First-principles data

Crystal & System & Functional & Bond length from Ta to F [Å] & Shortest bond length from Ta to hydroxide [Å] & Longest bond length from Ta to hydroxide [Å] \\
\hline
aqueous [TaF(OH)5]⁻ & octahedral, singlet & B3LYP-D4/C-PCM with no outer waters & 1.981 & 1.974 & 2.024 \\